Computed values

VMoGe4 in No. 65 / DFT (LDA) (remark: doubtful: it includes the strain energy of another functional's geometry) / mixing energy relative to MoGe2 and VGe2 in the I4/mmm structure 0.067 meV per atom
VMo3Ge8 in Immm / MS2 (remark: doubtful: it includes the strain energy of another functional's geometry) / mixing energy relative to MoGe2 and VGe2 in the I4/mmm structure -0.966 meV per atom